At the DFT-PBEsol level, a (101) slab of BaP$_{2}$Zn$_{2}$ (I4/mmm) (11.4 Å thick) shows an E$_{vac}$ − E$_{CBM}$ of 4.17 eV.
According to DFT-PBE, a (10$\bar{1}$1) slab of ilmenite LiNbO$_{3}$ (13.0 Å thick) has an E$_{vac}$ − E$_{CBM}$ of 3.72 eV. Measurements on LiNbO3 (R3c) find an electron affinity of 1.5 eV.
At the DFT (LDA) level, a sheet of ZrSSe (P3m1) (2 layers) (remark: doubtful) shows an E$_{vac}$ − E$_{CBM}$ of 5.49 eV.
At the HSE06@PBE level, a (110) slab of SSeSr$_{2}$ (P4/mmm) (9.3 Å thick) shows an E$_{vac}$ − E$_{CBM}$ of 1.71 eV.
According to r²SCAN+SOC, a (11$\bar{2}$0) slab of wurtzite InP (10.4 Å thick) has an E$_{vac}$ − E$_{CBM}$ of 3.86 eV. In experiments on InP (F-43m), the electron affinity is 4.4 eV (approximate value).
According to r²SCAN+rVV10, a two-dimensional crystal of MoSeTe (P6$_{3}$mc) (layer count 2) (remark: doubtful) has an E$_{vac}$ − E$_{CBM}$ of 5.04 eV.
At the LAK level, a (10$\bar{1}$0) slab of AlAs (t ≈ 14 Å, outermost As atoms replaced with Sb) shows an E$_{vac}$ − E$_{CBM}$ of 3.48 eV.
According to DFT-PBE, a (110) slab of InSb (thickness ≈ 9 Å) has an E$_{vac}$ − E$_{CBM}$ of 3.87 eV.